{"compound": "surface reaction CH3CH2OH_ads → CH2CH2OH_ads + H_ads on Ir(111) with 7.8 × 10¹⁴ cm⁻² of preadsorbed Cl", "system": "supercell area of 1.03 nm²", "method": "harmonic transition-state theory on optB88-vdW//rev-vdW-DF2", "remark": "the same calculation in rev-vdW-DF2 missed its lab check on clean surfaces' barriers; the barrier may be too high, as the path starts above the reactants' lowest state; the search may have missed a lower arrangement of the layer", "log10 of the probability of reaction per impinging gas molecule at 300 °C, provided the layer does not block it": -11.5}
{"compound": "*CH3CH2OH → *CH3CH2O + *H on N(CH3)2*-precovered Mo(110), 4.5 N(CH3)2* nm⁻²", "system": "supercell area of 1.12 nm²", "method": "harmonic transition-state theory on RPBE//rev-vdW-DF2", "remark": "the layer rearranges into a higher form than its reference, and a lower one may exist; any barrier to entering the layer is left out", "log10 of the probability of reaction per impinging gas molecule at 300 °C, provided the layer does not block it": -13.0}
{"compound": "the reaction MoH2Cp2* → MoHCp2* + H* on Si-terminated tetragonal MoSi2(112) precovered with 6.1 Cl per nm²", "system": "1.65 nm² cell", "method": "harmonic transition-state theory on rev-vdW-DF2", "remark": "this method missed its lab check on clean surfaces' barriers; the surface itself rearranges; the layer rearranges into a higher form than its reference, and a lower one may exist; the search may have missed a lower arrangement of the layer; may include a further rebuilding of the surface; getting through the layer probably has a higher barrier; may be too fast, as any rise to the separated fragments isn't counted", "log10 of the probability of reaction per impinging gas molecule at 300 °C, provided the layer does not block it": -1.4}
{"compound": "reaction HI* → H* + I* on Ru(0001) precovered with 1.3 dmpd per nm²", "system": "1.59 nm² cell, dmpd: 2,4-dimethylpentadienyl", "method": "harmonic transition-state theory on r2SCAN+rVV10//rev-vdW-DF2", "remark": "the same calculation in rev-vdW-DF2 missed its lab check on clean surfaces' barriers; any barrier to entering the layer is left out; the saddle is mainly another motion than the bond's breaking", "log10 of the probability of reaction per impinging gas molecule at 300 °C, provided the layer does not block it": 0.0}
{"compound": "reaction SiH3N(CH3)2* → SiH2N(CH3)2* + H* on Si-terminated IrSi(011) (axes b < a < c) precovered with 2.5 CH2CHCH2 per nm²", "system": "supercell area of 1.57 nm²", "method": "harmonic transition-state theory on RPBE//rev-vdW-DF2", "remark": "the layer rearranges into a higher form than its reference, and a lower one may exist; any barrier to entering the layer is left out; may be too fast, as any rise to the separated fragments isn't counted", "log10 of the probability of reaction per impinging gas molecule at 300 °C, provided the layer does not block it": -20.3}
{"compound": "surface reaction AlH(CH3)2_ad → Al(CH3)2_ad + H_ad on Al-terminated Al3Ti(110) in the presence of 15.0 coadsorbed F per nm²", "system": "supercell area of 1.4 nm²", "method": "harmonic transition-state theory on rev-vdW-DF2", "remark": "this method missed its lab check on clean surfaces' barriers; the layer has a lower arrangement that the search missed; the saddle has no imaginary mode on a rigid slab; the surface itself rearranges; may include a further rebuilding of the surface; any barrier to entering the layer is left out", "log10 of the probability of reaction per impinging gas molecule at 300 °C, provided the layer does not block it": -0.2}
{"compound": "scission of surface-bound RhCl(CO)2 into surface-bound RhCl(CO) and CO on Rh(211) predosed with B to 10.3 atoms/nm²", "system": "supercell area of 1.07 nm²", "method": "harmonic transition-state theory on r2SCAN+rVV10//rev-vdW-DF2", "remark": "the same calculation in rev-vdW-DF2 missed its lab check on clean surfaces' barriers; the slab's lower magnetic state isn't used; may be too fast, as any rise to the separated fragments isn't counted", "log₁₀ of the surface reaction probability per collision from the gas phase at 300 °C": 0.0}
{"compound": "surface reaction MoO2Br2_ad → MoO2Br_ad + Br_ad on Si-terminated Mo3Si(110) in the presence of 17.7 coadsorbed Mo per nm²", "system": "supercell area of 1.35 nm²", "method": "harmonic transition-state theory on rev-vdW-DF2", "remark": "this method missed its lab check on clean surfaces' barriers; may be too fast, as any rise to the separated fragments isn't counted", "log₁₀ of the surface reaction probability per collision from the gas phase at 300 °C": 0.0}
{"compound": "reaction Ni(Me-amd)2* → Ni(Me-amd)* + Me-amd* on Al/Ni-terminated NiAl(110) precovered with 5.5 C2H5 per nm²", "system": "1.64 nm² cell, Me-amd: N,N'-dimethylacetamidinate", "method": "harmonic transition-state theory on r2SCAN+rVV10//rev-vdW-DF2", "remark": "the same calculation in rev-vdW-DF2 missed its lab check on clean surfaces' barriers; the barrier may be far too high, as the path may not begin at the reactant's lowest pose; counts from the reactant's rearranged layer; the top may be too high, as its layer is in a higher form than the reactant's; the search may have missed a lower arrangement of the layer; the barrier may be far too high, as the top wasn't joined to the reactant; getting through the layer probably has a higher barrier; no saddle, as the path falls straight to the products; may be too fast, as any rise to the separated fragments isn't counted", "log10 of the probability of reaction per impinging gas molecule at 300 °C, provided the layer does not block it": -8.8}
{"compound": "reaction AlH(CH3)2* → Al(CH3)2* + H* on Al-terminated γ-TiAl(110) precovered with 8.8 Cl per nm²", "system": "supercell area of 1.37 nm²", "method": "harmonic transition-state theory on RPBE//rev-vdW-DF2", "remark": "the layer has a lower arrangement that the search missed; the surface itself rearranges; counts from the reactant's rearranged layer; the top may be too high, as its layer is in a higher form than the reactant's; the search may have missed a lower arrangement of the layer; may include a further rebuilding of the surface; the layer is metastable; any barrier to entering the layer is left out", "log10 of the probability of reaction per impinging gas molecule at 300 °C, provided the layer does not block it": -5.1}
{"compound": "the reaction ScI3* → ScI2* + I* on Al/Sc-terminated Al3Sc(111) precovered with 10.3 Sc per nm²", "system": "1.16 nm² cell", "method": "harmonic transition-state theory on rev-vdW-DF2", "remark": "this method missed its lab check on clean surfaces' barriers; the saddle has no imaginary mode on a rigid slab; may be too fast, as any rise to the separated fragments isn't counted", "log₁₀ of the surface reaction probability per collision from the gas phase at 300 °C": 0.0}